First-principles data

When a-ZrO$_2$/a-Al$_2$O$_3$ interface with a nearby oxygen vacancy (0.6 Å into the amorphous ZrO2 from interface 1, total charge 0, reaction: the O vacancy + H2 → 2 H on its cations) is calculated with r2SCAN+rVV10 + transition-state theory with a kT/h prefactor (remark: one path at one site in one model; the H2 is bound to the site; an end point may not be fully relaxed; more than one step, with one saddle converged; not checked against measurements), the log10 of the ZPE-corrected reverse rate constant in s⁻¹ at 125 °C is -0.8 and the log10 of the ZPE-corrected reverse rate constant in s⁻¹ at 400 °C is 5.0.
We ran r2SCAN + transition-state theory with a kT/h prefactor on a Ge dangling bond (backed by two Si and one Ge) near the interface of SiO2 on relaxed Si0.5Ge0.5(001) (0.5 Å into the Si0.5Ge0.5 from interface 2, total charge 0, reaction: Ge-H + NH3 → Ge-NH2 + H2) (remark: one path at one site in one model; an end point may not be fully relaxed; not checked against measurements) and found that its log10 of the ZPE-corrected reverse rate constant in s⁻¹ at 125 °C is 10.3 and its log10 of the ZPE-corrected reverse rate constant in s⁻¹ at 400 °C is 11.6.
When an unsaturated bond on a Si atom bonded to three other Si atoms, close to the interface of SiO$_2$ on Si(001) (0.7 Å into the Si from interface 2, total charge 0, reaction: Si-H → bare Si + H in a nearby bond) is calculated with HISS + transition-state theory with a kT/h prefactor (remark: one path at one site in one model; the products have a lower arrangement; the same calculation in HSE06 missed its lab check), the log10 of the ZPE-corrected reverse rate constant in s⁻¹ at 125 °C is 9.1 and the log10 of the ZPE-corrected reverse rate constant in s⁻¹ at 400 °C is 10.9.
We ran HSE06 + transition-state theory with a kT/h prefactor on an unsaturated bond on a Ga atom bonded to three As atoms, close to the interface of HfO$_2$ on GaAs(110) (1.0 Å into the GaAs from interface 2, the lower (110) face of GaAs against HfO2, total charge 0, reaction: Ga• + H2O → Ga-OH + H) (remark: one path at one site in one model; the dangling bond's spin starts on another atom; the released atom ends up bonded, not free; not checked against measurements) and found that its log10 of the ZPE-corrected reverse rate constant in s⁻¹ at 125 °C is 2.3 and its log10 of the ZPE-corrected reverse rate constant in s⁻¹ at 400 °C is 6.9.
We ran r2SCAN+rVV10 + transition-state theory with a kT/h prefactor on an O vacancy near the interface of Si4O5N2 on Si(001) (4.7 Å into the amorphous Si4O5N2 from interface 1, total charge 0, reaction: among the atoms of Si-Si + HF, a step that breaks F-H and forms Si-H and Si-F) (remark: one path at one site in one model; a more direct path may be much lower; may include a change elsewhere in the stack; the products have a lower arrangement; not checked against measurements) and found that its log10 of the ZPE-corrected reverse rate constant in s⁻¹ at 125 °C is -37.9 and its log10 of the ZPE-corrected reverse rate constant in s⁻¹ at 400 °C is -16.9.
When an As dangling bond (back-bonded to two Ga) near the Al$_2$O$_3$/As-terminated GaAs(001) interface (0.7 Å into the GaAs from interface 1, the upper As-terminated (001) face of GaAs against Al2O3, total charge +1, reaction: As-H + H in a bond of the channel → bare As + H2) is calculated with HSE06 + transition-state theory with a kT/h prefactor (remark: one path at one site in one model; the bonds that change differ from those named; more than one step, with one saddle converged; only one step of a longer route, starting from an intermediate; not checked against measurements), the log10 of the ZPE-corrected reverse rate constant in s⁻¹ at 125 °C is -5.4 and the log10 of the ZPE-corrected reverse rate constant in s⁻¹ at 400 °C is 2.3.
We ran HISS + transition-state theory with a kT/h prefactor on a-HfO$_2$/a-Al$_2$O$_3$ interface with a nearby oxygen vacancy (5.0 Å into the amorphous Al2O3 from interface 1, total charge +2, reaction: H in the O vacancy + H on a nearby anion → the vacancy + H2) (remark: one path at one site in one model; the vacancy has moved by the end; not checked against measurements) and found that its log10 of the ZPE-corrected reverse rate constant in s⁻¹ at 125 °C is 9.4 and its log10 of the ZPE-corrected reverse rate constant in s⁻¹ at 400 °C is 11.1.
We ran HSE06 + transition-state theory with a kT/h prefactor on N-vacancy defect near the interface between SiO$_2$ and GaN(1$\bar{1}$00) (3.3 Å into the GaN from interface 1, total charge +1, reaction: the N vacancy + H2 → 2 H on its cations) (remark: one path at one site in one model; not checked against measurements) and found that its log10 of the ZPE-corrected reverse rate constant in s⁻¹ at 125 °C is -2.1 and its log10 of the ZPE-corrected reverse rate constant in s⁻¹ at 400 °C is 4.2.
When a near-interface Si dangling bond backed by three O, SiO$_2$ on Si$_{0.75}$Ge$_{0.25}$(001) strained to Si (3.6 Å into the amorphous SiO2 from interface 2, total charge 0, reaction: Si• + H2O → Si-OH + H) is calculated with HISS + transition-state theory with a kT/h prefactor (remark: one path at one site in one model; the bonds that change differ from those named; the released atom ends up bonded, not free; not checked against measurements), the log10 of the ZPE-corrected reverse rate constant in s⁻¹ at 125 °C is -12.4 and the log10 of the ZPE-corrected reverse rate constant in s⁻¹ at 400 °C is -1.8.
When an unbroken Al-Sn bond near the interface between amorphous Al$_2$O$_3$ and SnO(001) (0.7 Å into the SnO from interface 1, total charge 0, reaction: Al-Sn + HF → Al-F + H-Sn) is calculated with RPBE + transition-state theory with a kT/h prefactor (remark: one path at one site in one model; may include a change elsewhere in the stack; more than one step, with one saddle converged; the end differs between HSE06 and r2SCAN; not checked against measurements), the log10 of the ZPE-corrected reverse rate constant in s⁻¹ at 125 °C is -7.0 and the log10 of the ZPE-corrected reverse rate constant in s⁻¹ at 400 °C is 1.4.
When an As dangling bond (backed by one Al, one Ga and one In) near the interface of Al2O3 on As-terminated In0.5Ga0.5As(001) (1.1 Å into the In0.5Ga0.5As from interface 1, the upper As-terminated (001) face of In0.5Ga0.5As against Al2O3, total charge 0, reaction: among the atoms of As-H + HF, a step that breaks As-H, Al-O and F-H and forms As-As, O-Al, O-Al, Al-O, Al-O and H-H) is calculated with HISS + transition-state theory with a kT/h prefactor (remark: one path at one site in one model; a more direct path may be much lower; an end point may not be fully relaxed; may include a change elsewhere in the stack; not checked against measurements), the log10 of the ZPE-corrected reverse rate constant in s⁻¹ at 125 °C is -7.3 and the log10 of the ZPE-corrected reverse rate constant in s⁻¹ at 400 °C is 1.2.
We ran HISS + transition-state theory with a kT/h prefactor on a near-interface Si dangling bond with three C neighbours at nitrided SiO$_2$ on the (0001) and (000-1) faces of 4H-SiC (0.7 Å into the 4H-SiC from interface 1, the Si face, (0001), of 4H-SiC against nitrided SiO2, total charge 0, reaction: Si-F + H2O → Si-OH + HF) (remark: one path at one site in one model; an end point may not be fully relaxed; not checked against measurements) and found that its log10 of the ZPE-corrected reverse rate constant in s⁻¹ at 125 °C is -6.5 and its log10 of the ZPE-corrected reverse rate constant in s⁻¹ at 400 °C is 1.7.
We ran HISS + transition-state theory with a kT/h prefactor on a threefold-coordinated Ge atom with one dangling bond and three O neighbours, near the interface between GeO$_2$ and Ge(001) (3.7 Å into the amorphous GeO2 from interface 2, total charge 0, reaction: Ge• + H2O → Ge-OH + H) (remark: one path at one site in one model; the released atom ends up bonded, not free; not checked against measurements) and found that its log10 of the ZPE-corrected reverse rate constant in s⁻¹ at 125 °C is -7.9 and its log10 of the ZPE-corrected reverse rate constant in s⁻¹ at 400 °C is 0.8.
When an unsaturated bond on a Ge atom bonded to three other Ge atoms, close to the interface of Al$_2$O$_3$ on Ge(001) (0.7 Å into the Ge from interface 1, the upper (001) face of Ge against Al2O3, total charge 0, reaction: Ge-H + H′2 → Ge-H′ + HH′) is calculated with RPBE + transition-state theory with a kT/h prefactor (remark: one path at one site in one model; an end point may not be fully relaxed; more than one step, with one saddle converged; HSE06 and r2SCAN have different tops; not checked against measurements), the log10 of the ZPE-corrected reverse rate constant in s⁻¹ at 125 °C is 3.3 and the log10 of the ZPE-corrected reverse rate constant in s⁻¹ at 400 °C is 7.5.
We ran r2SCAN + transition-state theory with a kT/h prefactor on Si dangling-bond defect of the Si_2O≡Si type near the interface of HfO$_2$ on Si(001) (0.4 Å into the Si from interface 1, the upper (001) face of Si against HfO2, total charge 0, reaction: Si• + H2S → Si-SH + H) (remark: one path at one site in one model; the bonds that change differ from those named; the released atom ends up bonded, not free; not checked against measurements) and found that its log10 of the ZPE-corrected reverse rate constant in s⁻¹ at 125 °C is 8.4 and its log10 of the ZPE-corrected reverse rate constant in s⁻¹ at 400 °C is 10.5.
When dangling bond on a Si atom bonded to three N, near the SiO$_2$/Si$_3$N$_4$ interface (2.0 Å into the amorphous Si3N4 from interface 1, total charge +1, reaction: Si-H → bare Si + H on a nearby anion) is calculated with HISS + transition-state theory with a kT/h prefactor (remark: one path at one site in one model; may include a change elsewhere in the stack; not checked against measurements), the log10 of the ZPE-corrected reverse rate constant in s⁻¹ at 125 °C is 2.8 and the log10 of the ZPE-corrected reverse rate constant in s⁻¹ at 400 °C is 7.1.